Simulation summary

Within rev-vdW-DF2, the reaction of adsorbed MoI with adsorbed H to give adsorbed Mo and adsorbed HI on the Si-terminated (110) surface of Mo3Si (remark: this method missed its lab check; probably too high; no saddle, and the path may rise further) is found to have a top of the proposed energy profile, referenced to the individually adsorbed reactants of 1.89 eV.